First-principles data

Formula; Symmetry; System; Theory; Remark; Result
laurionite (lead hydroxychloride); -; (101) slab, Cl termination above H, from the bulk band edges; r²SCAN; -; electron affinity 2.44 eV
olivine-type Mg2SiSe4; -; Se self-interstitial; r²SCAN with HSE06 band edges; -; "transition level above valence band (+2/+1) 0.36 eV; transition level below conduction band (+2/+1) 2.71 eV; transition level above valence band (+1/0) 0.50 eV; transition level below conduction band (+1/0) 2.57 eV; transition level above valence band (0/-2) 2.47 eV; transition level below conduction band (0/-2) 0.59 eV"
CoN; F-43m; -; r²SCAN; -; nearest neighbours (Co–N) 1.84 Å
Co5Ni(0001) surface; P-62m, #189; Co2Ni termination above 3 Co; r²SCAN; -; work function 4.90 eV
Li2Cu2TeO6(001) surface; C2/m, #12; half a plane of Li termination above 2 O, pattern: 2 of 2 that end so; r²SCAN; -; tensile surface stress averaged over directions -0.3 N/m
GeSeS; P21/c, #14; substitutional Cr impurity at the Ge site, at the defect's most favorable μ limit; r²SCAN+rVV10 with HSE06 band edges; -; formation energy with Fermi level in mid gap 1.50 eV
CsCuBr3; C2221; (110) surface, ending in Cs over Br, from the bulk band edges; HSE06; -; electron affinity 4.42 eV
Ba2MgBiSb; Cmc21, #36; antisite Sb on the Bi sublattice, at the defect's most favorable μ limit; r²SCAN+rVV10 with HSE06 band edges; Its formation energy is below zero at every Fermi level, so either the crystal takes up this defect in bulk, or a competing phase that would limit it isn't listed; formation energy with Fermi level in mid gap -0.20 eV
Si2N2O; Cmc21; interstitial H next to interstitial H; PBE0; the host may rearrange around H_i–H_i(-2); transition level above valence band (0/-2) 5.92 eV
hexagonal lanthanum oxide; -; Mg_i diffusion, +2 charge state; r²SCAN; "The lowest form's or the saddle's largest moves, in the smaller cell and then in HSE06, add up to over 0.8 Å, so HSE06's value is less sure; this method missed its lab check"; migration barrier (within the (0 0 1) plane) 0.71 eV
Ti2GeSi3; Pmmn, #59; neutral Ge vacancy, Ge-rich regime; r²SCAN; ends as Si on Ge's site beside a vacancy of Si; "unrelaxed formation energy 1.44 eV; change of net moment 0.0 μB"
BaNi0.5Co0.5O3; P63/mmc, #194; random alloy; r²SCAN+U; -; formation energy -1.92 eV per atom